N on O's site near the interface of amorphous Al2O3 on amorphous In3GaZn2O8, 0.1 Å into the amorphous In3GaZn2O8 from interface 1, at a site bonded to 1 Al + 1 Ga + 1 In; TASK (remark: one site in one model; the glass itself may hold the carrier; includes a wider rearrangement of the stack; not converged with the cell's size; an unsure charge correction; its depth differs with its charge; the same calculation in HSE06 missed its lab check); transition level above valence band of amorphous In3GaZn2O8 (+5/+4) 0.11 eV; transition level above valence band of amorphous In3GaZn2O8 (+4/+3) 0.92 eV
alpha-Al2O3, substitutional C impurity at the Al site adjacent to a substitutional Mg impurity at the Al site (CAl–MgAl), ground-state configuration in each charge state; DD-r²SCAN (remark: its two charges lie on unlike sites or axes; not checked against measurements); transition level above valence band (+1/0) 2.05 eV; pressure coefficient of the transition level's height above the valence band (+1/0) -8 meV/GPa; pressure coefficient of the transition level's depth below the conduction band (+1/0) 59 meV/GPa
Ru(0001)-p(2×2)-O (θ = 1/4, hcp sites), surface O atom (bonded to Ru, and to Ti of the adsorbate; 0.8 Å above the adsorbate-free surface's top heavy atom) beside reacted TiBr4 (split into Br3Ti (on O and Ru) and Br (on Ru)), coverage 0.99 × 10¹⁴ cm⁻²; r²SCAN on r²SCAN+rVV10 geometries (remark: other products may be lower); Bader charge of O (ground state) -0.94 e; Bader charge of O (with the core hole, counting its charge) -0.66 e
near-interface Si dangling bond (back bonds: 2 N, 1 O) in Si4O5N2 on Si(001), 1.9 Å into the amorphous Si4O5N2 from interface 1, total charge 0, reaction: Si-H + H2S → Si-SH + H2; r2SCAN meta-GGA (remark: one path at one site in one model; an end point may not be fully relaxed; the products have a lower arrangement; not checked against measurements); energy of the final state relative to the neutral passivated site alone and H2S in the gas 0.17 eV